We ran r2SCAN on TaW$_2$Mo (Immm, #71) and found that its elastic constant (C11) is 492 GPa, its elastic constant (C12) is 176 GPa, its elastic constant (C13) is 172 GPa, its elastic constant (C22) is 454 GPa, its elastic constant (C23) is 223 GPa and its elastic constant (C33) is 437 GPa.

We ran r2SCAN on WMnP (Pnma) and found that its elastic constant (C44) is 111 GPa, its elastic constant (C55) is 113 GPa and its elastic constant (C66) is 156 GPa.

We ran r2SCAN on Bi$_6$MgO$_4$(PO$_4$)$_4$ (P$\bar{1}$, #2) and found that its elastic constant (C11) is 131 GPa, its elastic constant (C12) is 38.7 GPa, its elastic constant (C13) is 41.4 GPa, its elastic constant (C22) is 154 GPa, its elastic constant (C23) is 51.7 GPa and its elastic constant (C33) is 99.0 GPa.

We ran r2SCAN+rVV10 on (C$_6$H$_8$N$_2$)(C$_6$Br$_2$F$_4$) (P$\bar{1}$, #2) and found that its elastic constant (C45) is 5.9 GPa, its elastic constant (C46) is 3.6 GPa and its elastic constant (C56) is 0.7 GPa.